Calculations on the N_{O}–V_{O} center in copper oxide Cu2O (Pn-3m) (charge -1, atom: Cu with 1 O at 1.95 Å and 3 Cu at 2.44 Å, 1.4 Å from the defect) with PBEsol ΔSCF on r2SCAN geometries (remark: such values missed their lab check, which had only other elements) yield a ΔE_B(Cu 2p) relative to the perfect crystal of -0.58 eV.